Computed values

a mean-field microkinetic model on r²SCAN+rVV10//rev-vdW-DF2 (worse than guessing on published processes) predicts that thermal ALD of Mo on Mo(321) from Mo((CH3)3CN)2(N(CH3)2)2, then O3, then H2 (doses: 10 Pa for 2 s then 100 Pa for 10 s then 100 Pa for 10 s, with 5 s purges) (remark: this model missed its lab check; every site acts as a step edge in the model; the model has no sink for the precursor's carbon, so any that stays limits growth; saturation is unsure, as dense layers rebuild the surface) has a lowest temperature of the ALD window (scanned from 50 to 400 °C) of 400 °C.

transition-state theory on optB88-vdW//r²SCAN+rVV10 predicts that tricarbonyl(2,3-dimethylbutadiene)ruthenium adsorbed on clean Ru(0001) (lateral cell area: 1.01 nm²) (remark: not checked against measurements) has a Arrhenius activation energy of molecular desorption (250 °C) of 3.21 eV, a log10 of the rate constant of molecular desorption in s⁻¹ (150 °C) of -17.4, a log10 of the rate constant of molecular desorption in s⁻¹ (250 °C) of -10.1, a log10 of the rate constant of molecular desorption in s⁻¹ (350 °C) of -5.1 and a log10 of the rate constant of molecular desorption in s⁻¹ (450 °C) of -1.6.

CCSD(T) with measured sublimation enthalpies gives the reaction 1/2 [RhCl(CO)2]2(g) + 1/4 N2H4(g) → Rh(s) + 2 CO(g) + 1/4 N2(g) + HCl(g) a reaction enthalpy at 298 K of 0.62 eV.

ωB97M-V with measured sublimation enthalpies and rev-vdW-DF2's formation energy of the solid predicts that the reaction Mo(N(CH3)2)4(g) + 2/3 Si3H8(g) → MoSi2(s) + 4 HN(CH3)2(g) + 2/3 H2(g) (remark: this method missed its lab check) has a reaction enthalpy at 298 K of -4.38 eV.